| Formula | Symmetry | Functional | Remark | Result |
|---|---|---|---|---|
| HfMoSi | Pnma, orthorhombic | r²SCAN | without LO-TO splitting | top optical phonon 417 cm-1 |
| AlPS4 | I222 | r²SCAN+rVV10 | - | rms displacement at 298 K (S, a) 0.126 Å; rms displacement at 298 K (S, b) 0.188 Å; rms displacement at 298 K (S, c) 0.186 Å |